We ran ωB97M-V//ωB97X-D3(BJ) on the pre-reaction complex of the gas-phase protolysis TiF4 + CH3C(O)OH → Ti(CH3C(O)O)F3 + HF (multiplicity = 1) (remark: not checked against measurements) and found that its enthalpy at 298 K relative to the separated reactants is -69.0 kJ/mol. We ran r2SCAN ΔSCF on the Al–Ta complex (Al_{Zr}–Ta_{Hf}) in ordered Hf0.5Zr0.5O2 (Pc, No. 7) (polar orthorhombic phase, Hf and Zr in alternate (001) planes, charge 0, atom: Al with 6 O at 1.90 to 2.10 Å, part of the defect) (remark: such values missed their lab check, which had only other elements) and found that its core-level Al 2p binding-energy shift (relative to Al on Hf's site at charge -1) is 0.05 eV, its initial-state part of the Al 2p shift (relative to Al on Hf's site at charge -1) is 0.03 eV and its final-state (screening) part of the Al 2p shift (relative to Al on Hf's site at charge -1) is 0.02 eV.